LiScS2 [P3m1], +2% biaxial strain in the (0001) plane | PBE+D3(BJ) | volume 20.7 Å^3/atom
Zn₅MgO₆ [R3, No. 146], ε_biax = -2% in the (0001) plane | MACE-MPA-0 (machine-learned potential) | volume 12.1 Å^3/atom
ZrAl3-type Pd₃Mg | DFT-PBE | volume 15.6 Å^3/atom
Y [P6₃/mmc, No. 194], pressure: 6 GPa | DFT-PBE | volume 29.0 Å^3/atom
Sn3SiO8 [Immm], Immm order | MACE-MPA-0 (machine-learned potential) | volume 11.4 Å^3/atom
V₂CN [P3̄m1, No. 164] | CHGNet 0.3.0 (machine-learned potential) | volume 8.8 Å^3/atom
ordered Hg₀.₅Zn₀.₅S [R3m, No. 160] | Stillinger-Weber (force field) | volume 22.3 Å^3/atom
Na₅In₃O₄ [Pmm2, No. 25], under uniaxial strain of +0.5% in the [010] direction | revPBE | volume 19.8 Å^3/atom
ordered In₀.₇₅Ga₀.₂₅Te₀.₂₅Se₀.₇₅ [Pm, No. 6], ε_biax = -0.75% in the (001) plane | PBE+D3(BJ) | volume 29.1 Å^3/atom
NiZrAs [Pnma, No. 62] | DFT-PBE | volume 15.5 Å^3/atom
ZrHf₂Sr₃O₉ [P4/mmm, No. 123] | DFT-PBE | volume 14.3 Å^3/atom
GeSiCSn [R3m, No. 160] | PET-OMAD-S (machine-learned potential) | volume 18.3 Å^3/atom
InGa2As3 [P3m1] | DFT-PBEsol | volume 24.5 Å^3/atom
orthorhombic MgSiN₂ [Pna2₁, No. 33], under uniaxial strain of +1% in the [100] direction | SevenNet-0 (machine-learned potential) | volume 10.9 Å^3/atom
Ga4B2N3P3 [P3m1], at 1.5 GPa | rev-vdW-DF2 | volume 13.1 Å^3/atom
WNbAsP₃ [Cm, No. 8], ε_biax = -1.2% in the (001) plane | rev-vdW-DF2 | volume 15.9 Å^3/atom